## LaPd4Sn2 (space group P42/mnm), (100) surface, 4.0 Å film
WC results
remark: doubtful: it includes the strain energy of another functional's geometry
surface energy per unit area: 1.45 J/m^2

## WSi (space group P4/nmm), (001) facet, 11.2 Å thick film
PET-OMat-S (machine-learned potential) results
surface energy per unit area: 3.70 J/m^2

## Hf2Si (space group P-62m), (10-10) surface, 12.5 Å film
hybrid DFT (HSE06) results
remark: doubtful: it includes the strain energy of another functional's geometry
surface energy per unit area: 2.31 J/m^2

## IrPd3 (space group I4/mmm), (100) facet, 7.8 Å thick film
r2SCAN+SOC results
remark: doubtful: it includes the strain energy of another functional's geometry
surface energy per unit area: 1.98 J/m^2

## ordered Zr0.5Ti0.5O2 (space group P-421m), (100) facet, 4.7 Å thick film
HSE12 results
remark: doubtful: it includes the strain energy of another functional's geometry
surface energy per unit area: 0.94 J/m^2

## NbPd2 (space group Immm), (010) facet, 11.7 Å thick film
HSE03 results
remark: doubtful: it includes the strain energy of another functional's geometry
surface energy per unit area: 2.40 J/m^2

## Pd3Cu2 (space group P4/mmm), (001) facet, 9.0 Å thick film
optB88-vdW results
remark: doubtful: it includes the strain energy of another functional's geometry
surface energy per unit area: 1.77 J/m^2

## VRuIrGa (space group F-43m), (110) facet, 8.5 Å thick film
BEEF-vdW results
remark: doubtful: it includes the strain energy of another functional's geometry
surface energy per unit area: 1.84 J/m^2